First-principles data

Ti3PdC (C2/m) | DFT-r2SCAN | electrons per atom (filled shells, Ti 3d) 2.8 | band centre from the Fermi level (filled shells, Ti 3d) -1.99 eV | electrons per atom (filled shells, Pd 4d) 9.2 | band centre from the Fermi level (filled shells, Pd 4d) -3.82 eV | electrons per atom (filled shells, C 2p) 3.4 | band centre from the Fermi level (filled shells, C 2p) -3.59 eV
CoPt2Te6 (P-31m) | r2SCAN+rVV10 | unscreened plasma energy of free electrons 3.76 eV | least unscreened plasma energy over polarisations 3.05 eV | lowest plasmon 18.90 eV | plasmonic quality −ε1/ε2 at 633 nm 0.02 | sunlight absorbed by an opaque piece 42 % | daylight through a 10 nm film 19 %
gamma-In2Se3 (P61) | r2SCAN+rVV10 | energy above hull 0.0 meV/atom | cohesive energy 3.35 eV/atom | density 5.37 g/cm³; vs lab value: In2Se3 (hexagonal): density 5.8 g/cm³ (298 K); In2Se3 (phase not stated): cohesive energy 3.05 eV per atom (heats of formation)
HoB4 (P4/mbm) | DFT-r2SCAN | mean Bader charge (Ho) 1.72 e | mean Bader charge (B) -0.43 e